First-principles data

Ca2RuPt3Si4 (P-4m2), neutral platinum-on-silicon antisite (Pt_Si) (site 2 of 3), 30-atom supercell, referenced to the pure elements
functional: PET-OMAD-S (machine-learned potential)
E_f: 0.98 eV

SrNiSi3 (I4mm), aluminum atom occupying a silicon lattice site (Al_Si) (5-fold site), 1/27 substitution
functional: PET-OMAD-S (machine-learned potential)
ΔE_sub: 0.40 eV

YCuSb2 (P4/nmm), (100) surface, t_film = 4.3 Å
functional: rev-vdW-DF2
remark: doubtful: it includes the strain energy of another functional's geometry
surface energy γ: 0.91 J/m2

RbLi2AcBiSb (C2/m)
functional: DFT-HSE06
mass density: 5.541 g/cm^3
mean distance to the closest neighbouring atom: 3.068 Å
a-axis lattice constant: 20.96 Å
b: 4.870 Å
c: 8.430 Å
β angle of the conventional unit cell: 113.7 deg